DFT results

At the r2SCAN+rVV10 level, BeF7NaSn in P21/c shows a magnetic moment of 0.00 μB/atom.